Calculated properties

| Compound | Space group | Case | Functional | Remark | Isotropic hyperfine coupling constant a_iso of ⁴³Ca [MHz] | Anisotropic ⁴³Ca hyperfine constant b (A∥ = a + 2b) [MHz] |
|---|---|---|---|---|---|---|
| wurtzite gallium nitride | P63mc, No. 186 | nearest-neighbor F(i)–Ca(Ga) pair, charge -1, spin 1/2, about C1 symmetry, nucleus: Ca with 1 F at 2.19 Å and 4 N at 2.22 to 2.40 Å, part of the defect, 2.4 Å from the atom with the most spin | PBEsol on HSE06 geometries | the isotropic part lacks core polarization | 2.86 | -4.22 |
| cubic yttrium oxide | Ia-3, No. 206 | nearest-neighbor F(O)–Ca(Y) pair, charge -1, spin 1/2, on the Y site with 6 O at a mean 2.28 Å, about C1 symmetry, nucleus: Ca with 5 O at 2.27 to 2.38 Å and 1 F at 2.30 Å, part of the defect, 4.24 Å from the atom with the most spin | DD-PBE0 on HSE06 geometries | the isotropic part lacks core polarization | -1.81 | -0.09 |